wurtzite GaN, Vac_N–Vac_Ga complex, charge +3, spin 3/2, about Cs symmetry, nucleus: Ga with 4 N at 1.93 to 1.95 Å, 1.94 Å from the atom with the most spin, mean of 2 alike | r2SCAN on HSE06 geometries (remark: a state with opposed spins is lower; the ground state is unsure) | quadrupole coupling eQVzz/h of ⁶⁹Ga: 12.2 MHz | net spin on the atom (in its Voronoi cell): -0.006 electrons
beta-Ga2O3 (C2/m), O_i center, charge -1, spin 1/2, about Ci symmetry, nucleus: Ga with 5 O at 1.86 to 2.00 Å, 2.0 Å from the atom with the most spin, mean of 2 alike | PBEsol on HSE06 geometries (remark: this charge is never the stable one) | quadrupole coupling eQVzz/h of ⁶⁹Ga: -17.3 MHz | net spin on the atom (in its Voronoi cell): -0.007 electrons
InGaZnO4 (P2/m), Li on Zn's site, Ga and Zn ordered in rows, charge 0, spin 1/2, about C1 symmetry, nucleus: Ga with 4 O at 1.84 to 1.87 Å, 2.66 Å from the atom with the most spin | r2SCAN on HSE06 geometries | quadrupole coupling eQVzz/h of ⁶⁹Ga: 10.5 MHz | net spin on the atom (in its Voronoi cell): -0.005 electrons